crystal  space group  system  theory  result
TaNbC2  Ama2  -  LDA  density of states within about 0.4 eV of the Fermi energy 0.744 states/eV per atom
LuAu3Al7  R-3c  -0.5% uniaxial strain along [11-20]  r2SCAN  density of states within about 0.4 eV of the Fermi energy 0.177 states/eV per atom; energy difference ΔE with respect to the unstrained lattice 0.183 meV/atom; σ (uniaxial, tension positive) -0.712 GPa
NbIr₂RuO₈  Cmm2  +1.6% uniaxial strain along [001]  r2SCAN  density of states within about 0.4 eV of the Fermi energy 0.309 states/eV per atom; near-EF spin polarization 3.37 %; maximum local spin moment 0.785 μ_B
TaHfN₂  C2  -  rev-vdW-DF2  density of states within about 0.4 eV of the Fermi energy 0.306 states/eV per atom